{"formula": "reduced-density amorphous InGaZnO4 (ρ = 5.53 g cm⁻³)", "case": "96 O atoms, defect-free, quenched sample 5", "xc": "r2SCAN", "remark": "not checked against measurements; a learned potential made the glass", "initial-state O 1s core-electron binding energy (CEBE) relative to the mean of all O atoms, averaged across the 4 with bonds to 2 In and 2 Zn [eV]": -0.18, "initial-state O 1s core-electron binding energy (CEBE) relative to the mean of all O atoms, averaged across the 5 with bonds to 3 In and 1 Zn [eV]": -0.07, "initial-state O 1s core-level shift (CLS) from the mean binding energy of all O sites, averaged over the 4 with 4 In nearest neighbours [eV]": -0.22, "initial-state O 1s core-electron binding energy (CEBE) relative to the mean of all O atoms, averaged across the 11 with bonds to 1 In and 2 Ga [eV]": 0.04, "avg. O 1s ΔBE vs. overall mean (initial state, 4 sites bonded to 1 In + 2 Ga + 1 Zn) [eV]": 0.57, "avg. O 1s ΔBE vs. overall mean (initial state, 8 sites bonded to 1 In + 1 Ga + 1 Zn) [eV]": -0.06}